Computed values

According to r2SCAN, intrinsic part, bands filled at 300 K, Sb3O3Se [R-3] has an unconventional spin Hall conductivity (r²SCAN, spin polarisation along the spin flow) of 121 ħ/e S/cm and an intrinsic spin Hall conductivity calculated with r²SCAN of 30 ħ/e S/cm.